crystal	case	theory	remark	theoretical energy band gap [eV]
B2NSb	isolated sheet	LDA	doubtful: the gap is so narrow that the bands may be crossed or inverted	0.06